Compound, Space group, System, Method, Remark, Result
tetragonal TiAl4, I4/m, -, EAM (force field), -, atomic volume 17.0 Å³ per atom
CaPdAuAg, I-4m2, "(100) surface, 8.3 Å film", HSE06, -, density of states N(E) averaged over approximately EF ± 0.2 eV 0.356 states/eV per atom
tetragonal Cd2SnSe4, I-42m, "Br at the Se position, substituted fraction x = 1/20", PBEsol, -, net spin magnetisation per cell 0.926 Bohr magnetons; largest local spin magnetic moment μ_spin 0.166 Bohr magnetons
monoclinic Zr2Ta2MoC5, Cm, "Sn at the Ta position (site 1 of 2), substituted fraction x = 1/6", LDA, doubtful: it includes the strain energy of another functional's geometry, substitutional energy 5.93 eV